First-principles data

rhombohedral Ca4In3 (space group R-3) by PET-OMat-S (machine-learned potential) → formation energy per atom -0.4 eV atom⁻¹
monoclinic VMoNbS6 (space group Cm), atomically thin sheet, 1-layer slab by r2SCAN+D3(BJ) → formation energy per atom -1.0 eV atom⁻¹
Ga6P4AsSb (space group Pm), Si substituting for As, 1 in 4 by PET-OMat-S (machine-learned potential) → substitution energy 1.0 eV
orthorhombic MoPt3 (space group Pmmm) by HSEsol → calculated band-gap energy 0.0 eV